compound & space group & case & theory & remark & result \\
\hline
c-indium oxide & - & (Mg_In–W_In) defect complex & HSE06 & shallow levels aren't counted & only stable charge 2 e \\
AlRhO3 & R-3c & statistically disordered mixed crystal & r²SCAN & - & mean nearest neighbour distances (Al–O) 1.94 Å; mean nearest neighbour distances (Rh–O) 2.04 Å \\
InAl4Sb5 & Imm2 & Pm_In center, in the growth regime where the defect forms most readily & r²SCAN+rVV10 with HSE06 band edges & - & formation energy with Fermi level in mid gap 2.25 eV \\
V2WO8 & Cm & interstitial H & r²SCAN with HSE06 band edges & further charges may be stable & emission width at 300 K (hole capture at charge 0) 0.54 eV \\